Calculated properties

Q: What does PBEsol give for TiN (titanium nitride) ((110)-plane biaxial strain: -1.5%)?
A: The electronic DOS in a window of about ±0.2 eV centered on the Fermi energy is 0.379 states/eV per atom and the Fermi velocity averaged over the Fermi surface is 7.635 10⁵ m/s.

Task: estimate the LDA result for tetragonal Sc₄CuAgAl₂ in #123 ((001)-plane biaxial strain: -1%).
Answer: electronic DOS in a window of about ±0.2 eV centered on the Fermi energy 0.874 states/eV per atom, strain energy per atom 0.894 meV per atom and ⟨σ∥⟩ (tension positive) -0.776 GPa

Task: estimate the PBEsol result for orthorhombic ZrTaGe₂ in #25.
Answer: electronic DOS in a window of about ±0.2 eV centered on the Fermi energy 0.480 states/eV per atom

Q: What does PBEsol give for cubic perovskite sodium antimonate?
A: The electronic DOS in a window of about ±0.2 eV centered on the Fermi energy is 0.196 states/eV per atom and the E − E(Pnma) is 93.21 meV per atom.

Task: estimate the LDA+U result for Sb2RuCoO6 in P4mm (at 2 GPa).
Answer: electronic DOS in a window of about ±0.2 eV centered on the Fermi energy 0.518 states/eV per atom, spin polarization around the Fermi energy -53.96 % and maximum site-projected spin moment 2.777 μ_B

Q: What does vdW-DF-cx give for L12 MnPd₃?
A: The electronic DOS in a window of about ±0.2 eV centered on the Fermi energy is 0.958 states/eV per atom, the Fermi velocity averaged over the Fermi surface is 3.267 10⁵ m/s, the spin polarization around the Fermi energy is -11.90 % and the maximum site-projected spin moment is 3.902 μ_B.
Experiment gives MnPd3 (tetragonal, I4/mmm) an ordered moment of 4.1 μB (for Mn, 77 K).

Q: What does PBEsol give for monoclinic ordered NiGe₀.₅Si₀.₅ in #4?
A: The electronic DOS in a window of about ±0.2 eV centered on the Fermi energy is 0.345 states/eV per atom.

Task: estimate the PBEsol result for rhombohedral W₃Mn in #166.
Answer: electronic DOS in a window of about ±0.2 eV centered on the Fermi energy 0.815 states/eV per atom, Fermi velocity averaged over the Fermi surface 4.487 10⁵ m/s, spin polarization around the Fermi energy 37.71 % and maximum site-projected spin moment 1.448 μ_B